Simulation summary

Crystal	Symmetry	Case	Method	Remark	Result
MoIr8	I4/mmm	(100) surface, 4.1 Å film	HSE06 hybrid DFT	-	average DOS within approximately ±0.2 eV of the Fermi level 0.756 states/eV per atom
MnPdAl2	P4/mmm	-	vdW-DF-cx	-	average DOS within approximately ±0.4 eV of the Fermi level 0.508 states/eV per atom; spin polarization P close to the Fermi level -22.75 %; largest on-site spin moment 2.206 Bohr magnetons
Zr$_2$V$_3$W	R$\bar{3}$m, no. 166	niobium replacing zirconium, doped with 25% niobium	r2SCAN meta-GGA	-	lattice parameter a 5.254 angstrom; lattice parameter c 12.51 angstrom; mean dopant-site bond length (CN = 16) 3.068 angstrom; change in cell volume per atom -2.060 %
Fe3Al	Fm-3m	Cd substituting for Fe (next to 8 Fe), 1 in 24	DFT (PBEsol)	-	energy of substitution 1.84 eV
Zr2Pt2Se7Te	P3m1	Sc substituting for Zr (site 1 of 2), 1 in 6	PET-OMAD-S (machine-learned potential)	doubtful: it includes the strain energy of another functional's geometry	energy of substitution -0.27 eV
Lu2Pt	Pnma	(010) surface, 6.9 Å film	CHGNet 0.3.0 (machine-learned potential)	-	surface energy 0.73 J m-2
TaWMo4	Cmmm	(100) surface, 8.9 Å film	PET-OMat-S (machine-learned potential)	-	surface energy 2.87 J m-2
Ag$_2$MnSiS$_4$	I$\bar{4}$2m, no. 121	-	DFT (PBEsol)	-	hole eff. mass (directional harmonic avg.) 1.139 mₑ; polycrystalline shear modulus in the Voigt-Reuss-Hill approximation 17.65 GPa; polycrystalline Young's modulus (Hill) 48.89 GPa; elastic modulus C$_{11}$ 84.76 GPa; elastic modulus C$_{12}$ 63.23 GPa; elastic modulus C$_{13}$ 62.15 GPa
Cu$_2$Bi$_5$O$_{12}$	C2/m, no. 12	neutral oxygen vacancy (next to 1 Bi and 2 Cu), 38-atom supercell, referenced to the pure elements	DFT-LDA	doubtful: it includes the strain energy of another functional's geometry	defect formation energy 0.05 eV
(010) CaTi$_2$N$_3$ surface	Immm, no. 71	d$_{slab}$ = 10.3 Å	r2SCAN meta-GGA	-	average DOS within approximately ±0.2 eV of the Fermi level 0.355 states/eV per atom
Sc2Ni5Cu5	Pmmm	Ti substituting for Sc (next to 10 Cu and 8 Ni), 1 in 4	HSE06 hybrid DFT	doubtful: it includes the strain energy of another functional's geometry	energy of substitution 1.79 eV
(10$\bar{1}$1) CoAs$_2$O$_6$ surface	P$\bar{3}$1m, no. 162	d$_{slab}$ = 6.1 Å	DFT (PBEsol)	not the ground state	total magnetic moment per atom 0.33 μB per atom
(11$\bar{2}$0) NaZr$_2$AsTe$_2$ surface	R$\bar{3}$m, no. 166	d$_{slab}$ = 5.9 Å	r2SCAN meta-GGA	-	surface energy 0.82 J m-2
RuCuAl$_3$	I4mm, no. 107	nickel replacing ruthenium, 1 in every 5 substituted	OFR2	-	average DOS within approximately ±0.4 eV of the Fermi level 0.324 states/eV per atom
(110) Pb$_3$S$_2$I$_2$ surface	C2/m, no. 12	d$_{slab}$ = 12.3 Å	HISS+SOC	-	conduction band minimum below the vacuum level 3.84 eV
Zn$_3$GaO$_4$	I$\bar{4}$2m, no. 121	neutral hydrogen interstitial defect, supercell of 32 atoms	r2SCAN meta-GGA	-	average DOS within approximately ±0.4 eV of the Fermi level 0.089 states/eV per atom
(10$\bar{1}$0) V$_4$Cr$_2$Mn$_3$ surface	P$\bar{3}$m1, no. 164	d$_{slab}$ = 13.9 Å	DFT (PBEsol)	-	average DOS within approximately ±0.2 eV of the Fermi level 0.781 states/eV per atom
Pd5Ni	P4/mmm	-	BEEF-vdW	-	average DOS within approximately ±0.2 eV of the Fermi level 1.547 states/eV per atom; spin polarization P close to the Fermi level -47.45 %; largest on-site spin moment 0.912 Bohr magnetons
MgLa2Al	P4/mmm	Si substituting for Al, 1 in 8	rev-vdW-DF2	doubtful: it includes the strain energy of another functional's geometry	energy of substitution -0.36 eV
CdZn3S4	Cm	neutral S vacancy (site 1 of 4), 32-atom cell, from the pure elements	r²SCAN+D3(BJ)-ATM	-	defect formation energy 3.62 eV
TaPd$_2$	Immm, no. 71	lead replacing tantalum, 1 in every 9 substituted	r²SCAN+SOC	doubtful: it includes the strain energy of another functional's geometry	energy of substitution 1.56 eV
Ag2GeSSe2	Cmc21	(100) surface, 18.2 Å film	DFT-LDA	-	conduction band minimum below the vacuum level 5.07 eV
(10$\bar{1}$1) Au$_6$CuSn$_{12}$ surface	R$\bar{3}$, no. 148	d$_{slab}$ = 7.7 Å	r²SCAN+rVV10	-	theoretical band gap 0.00 eV
TaWMoSe$_6$	Cm, no. 8	-	rVV10	-	average DOS within approximately ±0.4 eV of the Fermi level 0.398 states/eV per atom